Q: What does LAK on r²SCAN geometries give for an In atom (bonded to 6 O; 3.97 Å from the defect) at an O vacancy (charge 0; the missing O was bonded to 1 In, 1 Ga and 2 Zn; nearest metals Zn at 1.7 Å, Zn at 1.7 Å, Ga at 1.7 Å, In at 2.4 Å and In at 3.4 Å) in amorphous InGaZnO$_{4}$ quenched at 270 K/ps (remark: such values missed their lab check, which had only other elements; a learned potential made the glass; includes a lasting rearrangement of the glass)?
A: The ¹¹⁵In C_Q is -144 MHz.